Simulation summary

- Al3 Pd2 Sm1 in P6/mmm, hexagonal: DFT (r2SCAN) absorption cross section per particle volume (C_abs/V) for a small sphere immersed in water, 400 to 700 nm 19 μm²/μm³, absorption cross section per particle volume (C_abs/V) for a small sphere immersed in water, 700 to 1350 nm 8.8 μm²/μm³
- ScAl3 in R-3m: DFT (r2SCAN) absorption cross section per particle volume (C_abs/V) for a small sphere immersed in water, 400 to 700 nm 11 μm²/μm³, absorption cross section per particle volume (C_abs/V) for a small sphere immersed in water, 700 to 1350 nm 4.0 μm²/μm³
- Nb15 Rh1 in Pm-3m, cubic: DFT (r2SCAN) absorption cross section per particle volume (C_abs/V) for a small sphere immersed in water, 400 to 700 nm 12 μm²/μm³, absorption cross section per particle volume (C_abs/V) for a small sphere immersed in water, 700 to 1350 nm 3.6 μm²/μm³
- Ag2Zn2Al in C2/c: DFT (r2SCAN) absorption cross section per particle volume (C_abs/V) for a small sphere immersed in water, 400 to 700 nm 9.4 μm²/μm³, absorption cross section per particle volume (C_abs/V) for a small sphere immersed in water, 700 to 1350 nm 5.3 μm²/μm³